Computed values

Task: estimate the HISS result for a complex of Ti substituting for Ga and an O vacancy defect in monoclinic Ga<sub>2</sub>O<sub>3</sub> (6 O around the Ga site (mean 2.00 Å) and 3 Ga around the O site (mean 1.87 Å), M = 1 μ_B for charge +2, 0 μ_B for charge +1, charge +2 in its metastable form) (remark: one charge is never the lowest (negative U); the pair isn't bound at some charges; such values missed their lab check).
Answer: Franck–Condon shift d<sub>FC</sub> in charge state +2, from the geometry of charge state +1 1.44 eV, Huang–Rhys factor in charge state +2, starting from the geometry of charge state +1 49, ħω_eff, charge state q = +2, along the +2/+1 configuration coordinate 25 meV, Franck–Condon shift d<sub>FC</sub> in charge state +1, from the geometry of charge state +2 1.56 eV, Huang–Rhys factor in charge state +1, starting from the geometry of charge state +2 45 and ħω_eff, charge state q = +1, along the +2/+1 configuration coordinate 31 meV

Task: estimate the HSE result for a complex of C substituting for N and an Al vacancy defect in AlN (overall spin moment 1 μB when the defect charge is -1, 0 μB when it is -2) (remark: one charge is never the lowest (negative U); such values missed their lab check).
Answer: Franck–Condon shift d<sub>FC</sub> in charge state -1, from the geometry of charge state -2 0.60 eV, Huang–Rhys factor in charge state -1, starting from the geometry of charge state -2 9.2, ħω_eff, charge state q = -1, along the -1/-2 configuration coordinate 54 meV, Franck–Condon shift d<sub>FC</sub> in charge state -2, from the geometry of charge state -1 0.70 eV, Huang–Rhys factor in charge state -2, starting from the geometry of charge state -1 10 and ħω_eff, charge state q = -2, along the -1/-2 configuration coordinate 58 meV

Q: What does DD-r2SCAN give for Y substituting for Sn in tetragonal rutile SnO<sub>2</sub> (overall spin moment 2 μB when the defect charge is +1, 1 μB when it is 0) (remark: from an extrapolated curve; such values missed their lab check)?
A: The Franck–Condon shift d<sub>FC</sub> in charge state +1, from the geometry of charge state 0 is 1.26 eV and the Huang–Rhys factor in charge state +1, starting from the geometry of charge state 0 is 43.

Q: What does HSE give for an interstitial Ni atom in alpha-Al<sub>2</sub>O<sub>3</sub> (No. 167) (overall spin moment 1 μB when the defect charge is +3, 2 μB when it is +2) (remark: such values missed their lab check)?
A: The Franck–Condon shift d<sub>FC</sub> in charge state +3, from the geometry of charge state +2 is 1.34 eV, the Huang–Rhys factor in charge state +3, starting from the geometry of charge state +2 is 18, the ħω_eff, charge state q = +3, along the +3/+2 configuration coordinate is 67 meV, the Franck–Condon shift d<sub>FC</sub> in charge state +2, from the geometry of charge state +3 is 1.50 eV, the Huang–Rhys factor in charge state +2, starting from the geometry of charge state +3 is 20 and the ħω_eff, charge state q = +2, along the +3/+2 configuration coordinate is 68 meV.

Q: What does r²SCAN give for Fe on Y's site in cubic Y2O3 (Ia-3) (on the Y site with 6 O neighbours at a mean 2.28 Å, net spin 4 μB at charge -1 and 3 μB at charge -2, in a metastable form at charge -1) (remark: from an extrapolated curve; such values missed their lab check)?
A: The Franck–Condon shift d<sub>FC</sub> in charge state -2, from the geometry of charge state -1 is 1.15 eV and the Huang–Rhys factor in charge state -2, starting from the geometry of charge state -1 is 32.

Q: What does DD-r2SCAN give for a complex of Ba substituting for Hf and an O vacancy defect in monoclinic HfO<sub>2</sub> (O site, CN = 3 (Hf), d<sub>avg</sub> = 2.08 Å, M = 0 μB (q = -2), 1 μB (q = -3)) (remark: a lower electronic state was found; such values missed their lab check)?
A: The Franck–Condon shift d<sub>FC</sub> in charge state -2, from the geometry of charge state -3 is 0.87 eV, the Huang–Rhys factor in charge state -2, starting from the geometry of charge state -3 is 22, the ħω_eff, charge state q = -2, along the -2/-3 configuration coordinate is 32 meV, the Franck–Condon shift d<sub>FC</sub> in charge state -3, from the geometry of charge state -2 is 0.79 eV, the Huang–Rhys factor in charge state -3, starting from the geometry of charge state -2 is 20 and the ħω_eff, charge state q = -3, along the -2/-3 configuration coordinate is 31 meV.

Task: estimate the HSE result for Zn substituting for Si in zinc blende SiC (overall spin moment 2 μB when the defect charge is 0, 1 μB when it is -1) (remark: such values missed their lab check).
Answer: Franck–Condon shift d<sub>FC</sub> in charge state 0, from the geometry of charge state -1 0.30 eV, Huang–Rhys factor in charge state 0, starting from the geometry of charge state -1 5.6, ħω_eff, charge state q = 0, along the 0/-1 configuration coordinate 45 meV, Franck–Condon shift d<sub>FC</sub> in charge state -1, from the geometry of charge state 0 0.31 eV, Huang–Rhys factor in charge state -1, starting from the geometry of charge state 0 5.2 and ħω_eff, charge state q = -1, along the 0/-1 configuration coordinate 51 meV

Task: estimate the DD-r2SCAN result for a complex of Li substituting for Ga and an interstitial F atom in GaN (overall spin moment 1 μB when the defect charge is 0, 0 μB when it is -1) (remark: the same atoms are lower as another defect; such values missed their lab check).
Answer: Franck–Condon shift d<sub>FC</sub> in charge state 0, from the geometry of charge state -1 0.72 eV, Huang–Rhys factor in charge state 0, starting from the geometry of charge state -1 18, ħω_eff, charge state q = 0, along the 0/-1 configuration coordinate 34 meV, Franck–Condon shift d<sub>FC</sub> in charge state -1, from the geometry of charge state 0 0.81 eV, Huang–Rhys factor in charge state -1, starting from the geometry of charge state 0 19 and ħω_eff, charge state q = -1, along the 0/-1 configuration coordinate 39 meV

Task: estimate the DD-r2SCAN result for N on O's site in ZrSiO4 (I41/amd) (net spin 0 μB at charge +1 and 1 μB at charge 0) (remark: one charge is never the lowest (negative U); the same atoms are lower as another defect; a lower electronic state was found; such values missed their lab check).
Answer: Franck–Condon shift d<sub>FC</sub> in charge state +1, from the geometry of charge state 0 2.24 eV and Franck–Condon shift d<sub>FC</sub> in charge state 0, from the geometry of charge state +1 5.02 eV

Task: estimate the HISS result for a complex of B substituting for Ga and an As vacancy defect in GaAs (μ<sub>tot</sub>(q = 0) = 1 μB, μ<sub>tot</sub>(q = -1) = 0 μB, q = 0 in a metastable atomic configuration) (remark: the same atoms are lower as another defect; a lower electronic state was found; the pair isn't bound at some charges; such values missed their lab check).
Answer: Franck–Condon shift d<sub>FC</sub> in charge state 0, from the geometry of charge state -1 0.55 eV and Franck–Condon shift d<sub>FC</sub> in charge state -1, from the geometry of charge state 0 0.57 eV

Q: What does HISS give for a P vacancy defect in GaP (overall spin moment 0 μB when the defect charge is -1, 1 μB when it is -2) (remark: one charge is never the lowest (negative U); such values missed their lab check)?
A: The Franck–Condon shift d<sub>FC</sub> in charge state -1, from the geometry of charge state -2 is 0.31 eV, the Huang–Rhys factor in charge state -1, starting from the geometry of charge state -2 is 20, the ħω_eff, charge state q = -1, along the -1/-2 configuration coordinate is 15 meV, the Franck–Condon shift d<sub>FC</sub> in charge state -2, from the geometry of charge state -1 is 0.26 eV, the Huang–Rhys factor in charge state -2, starting from the geometry of charge state -1 is 18 and the ħω_eff, charge state q = -2, along the -1/-2 configuration coordinate is 14 meV.

Q: What does DD-r2SCAN give for a complex of substitutional S and an interstitial O atom in Si (overall spin moment 0 μB when the defect charge is +2, 1 μB when it is +1) (remark: such values missed their lab check)?
A: The Franck–Condon shift d<sub>FC</sub> in charge state +2, from the geometry of charge state +1 is 0.24 eV, the Huang–Rhys factor in charge state +2, starting from the geometry of charge state +1 is 10, the ħω_eff, charge state q = +2, along the +2/+1 configuration coordinate is 23 meV, the Franck–Condon shift d<sub>FC</sub> in charge state +1, from the geometry of charge state +2 is 0.16 eV, the Huang–Rhys factor in charge state +1, starting from the geometry of charge state +2 is 8.0 and the ħω_eff, charge state q = +1, along the +2/+1 configuration coordinate is 20 meV.